{"formula": "Ti₆Ir₅", "sg": "Cmmm", "xc": "DFT (PBEsol)", "lowest optical-branch frequency at the BZ center (negative for an imaginary mode) [1/cm]": 70.55}
{"formula": "FrOsF₆", "sg": "R3̄", "xc": "hybrid DFT (HSE06)", "magnetic moment per atom [μ_B/atom]": 0.4}
{"formula": "Ga₆PAs₄Sb", "sg": "Pmm2", "case": "neutral antimony antisite on the gallium site (Sb_{Ga}) (site 3 of 6), 24-site supercell, all Δμ = 0 relative to the elemental phases", "xc": "DFT (LDA)", "remark": "doubtful: it includes the strain energy of another functional's geometry", "E_form [eV]": 2.0}
{"formula": "Nb₂Pt", "case": "(101) thin film, ~12 Å thick, outermost Nb replaced by V", "xc": "DFT (PBEsol)", "average nearest-neighbor distance [angstrom]": 2.618, "height difference Δz between the highest and lowest atoms [angstrom]": 10.08, "nearest-neighbour distance from a substitution site to the rest of the slab [angstrom]": 2.507}
{"formula": "Mg₂Ir₅B₂Ge", "sg": "P4/mbm", "case": "substitutional tin on the germanium site (Sn_{Ge}), substituted fraction x = 1/4", "xc": "SCAN+rVV10", "average DOS within approximately ±0.4 eV of the Fermi level [states/eV per atom]": 0.140}
{"formula": "SnSiGe₂", "sg": "Imm2", "case": "(110) facet, slab thickness 11.8 Å, H-passivated", "xc": "DFT (LDA)", "calculated lowest direct band-gap energy E_dir [eV]": 1.050}
{"formula": "MgHfPtPd", "sg": "F-43m", "case": "(110) surface, 6.8 Å film", "xc": "r²SCAN+SOC", "average DOS within approximately ±0.2 eV of the Fermi level [states/eV per atom]": 0.594}
{"formula": "Zr₄CuGa", "sg": "P4/mcc", "case": "(101) facet, slab thickness = 6.1 Å", "xc": "r²SCAN+rVV10", "work function [eV]": 3.7}
{"formula": "Y₅CuGa₄", "sg": "P4/mmm", "case": "(101) facet, slab thickness = 10.2 Å", "xc": "DFT (r2SCAN)", "average DOS within approximately ±0.2 eV of the Fermi level [states/eV per atom]": 0.783}
{"formula": "MgNi₅P₂", "sg": "Immm", "case": "(010) facet, slab thickness = 9.6 Å", "xc": "DFT (PBEsol)", "surface formation energy [J m⁻²]": 1.9}
{"formula": "Sc₃SnCN", "sg": "P3̄m1", "case": "neutral scandium antisite on the tin site (Sc_{Sn}), periodic cell with 36 atoms", "xc": "hybrid DFT (HSE06)", "remark": "doubtful: the average over energy may be far from the value at the Fermi level itself, and can even change the other way", "average DOS within approximately ±0.4 eV of the Fermi level [states/eV per atom]": 0.294}
{"formula": "TiSn₄S₅Se₅", "case": "2D sheet", "xc": "DFT (PBEsol)", "remark": "doubtful: it relaxed to a cell whose proportions differ from the given one's by over 8%", "electron affinity [eV]": 5.7}
{"formula": "NbRhCoGa", "sg": "I4̄m2", "case": "neutral gallium vacancy (V_{Ga}), 32-site supercell, all Δμ = 0 relative to the elemental phases", "xc": "MACE-MPA-0 (machine-learned potential)", "E_form [eV]": 2.3}
{"formula": "Cu₃AsS₄", "sg": "P4̄3m", "case": "substitutional antimony on the sulfur site (Sb_{S}), substituted fraction x = 1/16", "xc": "PET-OMAD-S (machine-learned potential)", "remark": "doubtful: the cell isn't fully relaxed", "substitution energy [eV]": 1.2}
{"formula": "LaNiO3", "sg": "R-3c", "case": "Te substituting for Ni, 7.14% Te", "xc": "DFT (PBEsol)", "average DOS within approximately ±0.4 eV of the Fermi level [states/eV per atom]": 0.352, "net magnetic moment of the simulation cell (spin only) [μ_B]": 0.001, "highest spin moment of any atom [μ_B]": 0.000}
{"formula": "scandium tantalate (ScTaO₄)", "sg": "P2/m", "case": "neutral scandium vacancy (V_{Sc}), periodic cell with 24 atoms", "xc": "r²SCAN+rVV10", "net magnetic moment of the simulation cell (spin only) [μ_B]": 3, "highest spin moment of any atom [μ_B]": 0.401}
{"formula": "W₅Mo", "sg": "P4/mmm", "case": "(101) facet, slab thickness = 12.0 Å", "xc": "hybrid DFT (HSE06)", "calculated bandgap [eV]": 0.0}
{"formula": "Au2Cu3", "sg": "P4/m", "case": "Ag substituting for Au, 1 in 12", "xc": "r²SCAN+rVV10", "average DOS within approximately ±0.4 eV of the Fermi level [states/eV per atom]": 0.277}
{"formula": "MgZn₂S₂Se", "sg": "Imm2", "case": "(100) facet, slab thickness = 9.7 Å", "xc": "hybrid DFT (HSE06)", "calculated lowest direct band-gap energy E_dir [eV]": 3.373}
{"formula": "Mn₂VS₄", "sg": "C2/m", "case": "(001) facet, slab thickness = 10.4 Å", "xc": "DFT (r2SCAN)", "average nearest-neighbor distance [angstrom]": 2.344, "slab thickness between the outermost nuclei [angstrom]": 10.31, "minimum nearest-neighbour distance [angstrom]": 2.256}
{"formula": "Pb₇S₄Se₃", "sg": "P1", "case": "neutral sulfur vacancy (V_{S}) (site 4 of 4), periodic cell with 28 atoms", "xc": "DFT (r2SCAN)", "calculated energy gap between occupied and unoccupied states [eV]": 0.000}
{"formula": "HfZrTi₂Mn₂Ru₂", "sg": "P4̄m2", "xc": "MACE-MPA-0 (machine-learned potential)", "V/N [Å³/atom]": 16}
{"formula": "Sn₄SbP₂", "sg": "R3̄m", "case": "substitutional indium on the tin site (In_{Sn}) (6-fold site), substituted fraction x = 1/16", "xc": "PET-MAD-S 1.6 (machine-learned potential)", "substitution energy [eV]": -0.2}
{"formula": "TiRu₃Al₂", "sg": "P4/mmm", "xc": "DFT (PBEsol)", "average DOS within approximately ±0.2 eV of the Fermi level [states/eV per atom]": 0.660, "G_H [GPa]": 109.1, "isotropic Young's modulus in the Voigt–Reuss–Hill (VRH) scheme [GPa]": 281.6, "elastic stiffness coefficient c11 [GPa]": 373.7, "elastic stiffness coefficient c12 [GPa]": 144.7, "elastic stiffness coefficient c13 [GPa]": 152.4}